Computed values

| Formula | Symmetry | System | Theory | Strain perpendicular to the (0001) plane [%] |
|---|---|---|---|---|
| rhombohedral InGa3AsSb3 | R3m | -4.5% biaxial strain in the (0001) plane | r2SCAN | 2.341 |
| rhombohedral TiAlO3 | R-3 | +1% biaxial strain in the (0001) plane | r2SCAN | -0.737 |
| rhombohedral Nb2Cr3Mo | R-3m | +0.5% biaxial strain in the (0001) plane | r2SCAN | -0.600 |
| rhombohedral SrIrZn2 | R3m | -1.5% biaxial strain in the (0001) plane | r2SCAN | 0.742 |
| rhombohedral VRuCoSi3 | R3m | +1% biaxial strain in the (0001) plane | r2SCAN | -0.846 |
| rhombohedral ordered Ga0.5Al0.5Sb | R3m | +1.2% biaxial strain in the (0001) plane | r2SCAN | -0.554 |
| BaCN2 | R-3m | -0.5% biaxial strain in the (0001) plane | HSE06 | 0.404 |
| trigonal LiTlZrF6 | P312 | -3% biaxial strain in the (0001) plane | r2SCAN | 3.230 |
| PbRuTeO6 | P312 | -1% biaxial strain in the (0001) plane | HSE06 | 1.062 |
| trigonal InSiTe3 | P-31m | +1.6% biaxial strain in the (0001) plane | HSE06+D3 | -0.981 |
| rhombohedral Al2NP | R3m | -1.2% biaxial strain in the (0001) plane | r2SCAN+D3(BJ) | 0.487 |
| trigonal Ti2SSeTe2 | P3m1 | -1.2% biaxial strain in the (0001) plane | r2SCAN+rVV10 | 0.639 |
| trigonal GeS2 | P3_121 | +0.75% biaxial strain in the (0001) plane | HSE06 | -0.216 |
| trigonal Sn3SeS5 | P3m1 | -0.75% biaxial strain in the (0001) plane | r2SCAN+D3(BJ) | 0.568 |
| trigonal GaAl3N3As | P3m1 | -1.6% biaxial strain in the (0001) plane | r2SCAN | 1.189 |
| rhombohedral ZnAl4As4S | R3m | +2.4% biaxial strain in the (0001) plane | r2SCAN | -1.149 |
| trigonal AlB7N8 | P3m1 | -1% biaxial strain in the (0001) plane | r2SCAN | 0.155 |
| rhombohedral Zn2Ga3AlO8 | R-3m | -1.5% biaxial strain in the (0001) plane | r2SCAN | 0.982 |
| 2H-AgAlO2 | - | +1% biaxial strain in the (0001) plane | r2SCAN | -0.266 |
| rhombohedral InGa3P3As | R3m | -1.5% biaxial strain in the (0001) plane | HSE06 | 0.700 |
| trigonal CdZnSSe | P3m1 | -0.8% biaxial strain in the (0001) plane | HSE06 | 0.571 |
| rhombohedral Lu2AsBi | R-3m | +1.2% biaxial strain in the (0001) plane | r2SCAN | -0.922 |
| LiNbO3-type ZnTiO3 | R3c | +1.5% biaxial strain in the (0001) plane | r2SCAN | -1.306 |
| trigonal GeSi5C5Sn | P3m1 | +0.8% biaxial strain in the (0001) plane | r2SCAN | -0.253 |
| Be3Zn3S5Se | P3m1 | -2% biaxial strain in the (0001) plane | r2SCAN | 0.974 |
| rhombohedral ScGeSbTe4 | R3m | +3% biaxial strain in the (0001) plane | r2SCAN+rVV10 | -2.968 |
| rhombohedral CsSbCl6 | R-3 | -1.2% biaxial strain in the (0001) plane | r2SCAN | 0.435 |
| rhombohedral ordered Sn0.5Ge2.5C | R3m | -1.5% biaxial strain in the (0001) plane | r2SCAN | 0.424 |
| rhombohedral Nb2W5 | R-3m | +1% biaxial strain in the (0001) plane | r2SCAN | -0.928 |
| GaAlAsSb | R3m | -3% biaxial strain in the (0001) plane | r2SCAN | 1.469 |
| trigonal SnSi5 | P3m1 | +1.5% biaxial strain in the (0001) plane | r2SCAN | -0.587 |
| rhombohedral Pb2Sn2SeTe3 | R3m | -0.5% biaxial strain in the (0001) plane | HSE06 | 0.600 |